Simulation summary

Cr3AgO8 [P-1], neutral V(Cr) (6-fold site), 36-atom supercell by r2SCAN+rVV10 (remark: doubtful: the moment doesn't fit the electron count, so bands are partly filled on this k-mesh) -> net magnetic moment of the simulation cell (spin only) 5.311 μ_B, maximum site-projected spin moment 2.060 μ_B
V2Si2O7 [Fd-3m], F(O) (next to 4 V), 1 out of 28 by DFT-PBEsol -> net magnetic moment of the simulation cell (spin only) 17 μ_B, maximum site-projected spin moment 1.744 μ_B